DFT results

r²SCAN+rVV10 run on monoclinic Ni2PdSn4 in C2/m, (001) facet, 15.2 Å thick film finished: near-Fermi-level density of states (DOS, window half-width ≈ 0.2 eV) = 0.532 states/eV per atom
r2SCAN run on Co3Pd2Ni3 in R3m, (11-20) surface, 5.1 Å film finished: work function = 4.45 eV
HSE06 run on sphalerite zinc telluride, zirconium incorporated on the zinc sublattice (Zr_Zn), substituted fraction x = 1/16 finished: calculated widest DOS gap near the Fermi level EF = 1.325 eV, calculated ε(lowest unoccupied) − ε(highest occupied) = 0.783 eV, total magnetic moment per cell = 2 μ_B, highest spin moment of any atom = 1.229 μ_B [experiment: undoped ZnTe (F-43m): band gap 2.26 eV (298 K)]
rev-vdW-DF2 run on Sr2Ag2In, (101) film, about 9 Å thick (on the ordered crystal's own axes), with Na for the outermost Sr (remark: doubtful) finished: near-Fermi-level density of states (DOS, window half-width ≈ 0.2 eV) = 0.649 states/eV per atom
HISS run on orthorhombic CuKS in Pnma, (001) facet, 12.4 Å thick film finished: EA = 2.30 eV
HSE06 run on rhombohedral CCr2Pd2 in R-3m, (10-11) facet, 4.8 Å thick film finished: magnetic moment = 1.32 Bohr magnetons per atom
r2SCAN run on rhombohedral MgN2V in R-3m, (10-10) facet, 5.8 Å thick film finished: average nearest-neighbor distance ⟨dNN⟩ = 1.903 Å, film thickness (nucleus to nucleus) = 5.067 Å, shortest interatomic distance = 1.634 Å
r2SCAN run on orthorhombic CoNiV in Imm2 (remark: doubtful: the cell and its end members may not have kept one structure) finished: VNi2–VCo2 mixing energy (Immm endmembers as reference) = 67.06 meV per atom
HSE06 run on Ag7Cu2 in R-3, neutral Ag vacancy (next to 6 Ag and 6 Cu), 36-atom cell, Cu-rich (remark: doubtful: it includes the strain energy of another functional's geometry) finished: defect formation energy = 0.89 eV
HSE06 run on monoclinic S3SeSnZn2 in Cm finished: strong-absorption onset (α = 10 μm⁻¹) = 3.436 eV, optical reflectivity at a wavelength of 589 nm = 19.14 %, index of refraction n for 589 nm light = 2.555, imaginary refractive index (589 nm) = 0.015, index of refraction n for 193 nm light = 2.822, imaginary refractive index (193 nm) = 1.779
HSE06+D3(BJ) run on HfTaSn2S8 in C2/m finished: near-Fermi-level density of states (DOS, window half-width ≈ 0.4 eV) = 0.171 states/eV per atom
r2SCAN run on tetragonal GaRhSr in P4/nmm, (100) facet, 17.4 Å thick film finished: average nearest-neighbor distance ⟨dNN⟩ = 2.684 Å, film thickness (nucleus to nucleus) = 15.64 Å, shortest interatomic distance = 2.435 Å
PBEsol run on cubic Cr2TaW in Fm-3m, (110) facet, 8.6 Å thick film finished: surface energy per unit area = 3.31 J m⁻²
r2SCAN run on tetragonal AgAlCd2Se4 in I-42m, (100) facet, 9.0 Å thick film finished: VBM depth below vacuum = 6.09 eV
HSE06 run on monoclinic KNaO6Ru2 in C2/c, strontium incorporated on the potassium sublattice (Sr_K), substituted fraction x = 1/4 (remark: not the ground state) finished: calculated ε(lowest unoccupied) − ε(highest occupied) = 1.154 eV, highest spin moment of any atom = 0.510 μ_B
PBEsol run on monoclinic Cu4Ge4U3 in C2/m, gallium incorporated on the germanium sublattice (Ga_Ge) (6-fold site), substituted fraction x = 1/12 finished: a = 7.694 Å, cell length b = 13.57 Å, c-axis lattice parameter = 4.292 Å, mean distance between the dopant and its 6 nearest neighbours = 2.522 Å, volumetric strain based on volume per atom = -0.063 %
HSE06 run on rhombohedral Al3Cu in R-3m finished: calculated E_gap = 0.00 eV
r²SCAN+SOC run on AmCl3 in P63/m, (0001) surface, 8.2 Å film finished: magnetic moment = 1.46 Bohr magnetons per atom
PET-MAD-S 1.6 (machine-learned potential) run on Hf4In2BN in P-3m1 finished: G_Hill = 71.97 GPa, modulus of elasticity (Hill average) = 173.9 GPa, single-crystal elastic constant C11 = 190.6 GPa, single-crystal elastic constant C12 = 39.45 GPa, single-crystal elastic constant C13 = 55.53 GPa, single-crystal elastic constant C33 = 214.1 GPa
r²SCAN-L run on V4MoAl in P4/mmm, neutral C interstitial, 24-atom cell, from the pure elements (remark: doubtful: it includes the strain energy of another functional's geometry) finished: defect formation energy = 0.24 eV
PBEsol+D3(BJ) run on Be2HgZnSe4 in Cm, (010) surface, 5.8 Å film finished: VBM depth below vacuum = 5.76 eV
r2SCAN run on trigonal ReSiTa in P31m, niobium incorporated on the tantalum sublattice (Nb_Ta), substituted fraction x = 1/9 finished: a = 6.830 Å, c-axis lattice parameter = 3.286 Å, mean distance between the dopant and its 11 nearest neighbours = 2.799 Å, volumetric strain based on volume per atom = 0.071 %
PBEsol+DMFT run on B2 ruthenium aluminide, Bi incorporated on the Al sublattice, sublattice concentration 1/16 finished: maximum PM-phase persistent d-shell moment = 0.125 μ_B, largest instantaneous d-shell magnetic moment = 1.404 μ_B
PET-OMat-S (machine-learned potential) run on tetragonal Au2CuTa in P4/mmm finished: lowest zone-center optical phonon frequency (negative if imaginary) = 75.98 1/cm
HSE12s run on tetragonal Au4Mg2PdZn in P4/mmm, mercury incorporated on the gold sublattice (Hg_Au), substituted fraction x = 1/16 finished: near-Fermi-level density of states (DOS, window half-width ≈ 0.4 eV) = 0.243 states/eV per atom
r2SCAN run on tetragonal Nb7ReRh8 in I4/mmm, mid pair (remark: doubtful) finished: pairwise interaction energy ΔE_int (positive = repulsive) = 0.265 eV
PBEsol run on hexagonal Ca3Ge2In3Ni in P-62m, (10-10) facet, 6.3 Å thick film finished: work function = 3.56 eV
SG4 run on orthorhombic AgCuIn2Ni2 in Amm2 finished: near-Fermi-level density of states (DOS, window half-width ≈ 0.4 eV) = 0.448 states/eV per atom
optB88-vdW run on trigonal Hf2S4Se2Ta in P3m1 finished: near-Fermi-level density of states (DOS, window half-width ≈ 0.4 eV) = 0.262 states/eV per atom
PBEsol run on tetragonal CdTe4Zn3 in P-4m2, neutral zinc-site vacancy (V_Zn) (site 1 of 2), 32-atom cell, chemical potentials of the pure elements finished: defect formation energy = 2.23 eV
r²SCAN+rVV10 run on monoclinic Ge3Sb2SeTe5 in Cm (remark: doubtful) finished: near-Fermi-level density of states (DOS, window half-width ≈ 0.4 eV) = 0.233 states/eV per atom
vdW-DF-cx run on trigonal Nb2Se2Te4W in P3m1, neutral antisite tungsten on the tellurium sublattice (W_Te) (site 4 of 4), supercell of 36 atoms finished: near-Fermi-level density of states (DOS, window half-width ≈ 0.4 eV) = 0.509 states/eV per atom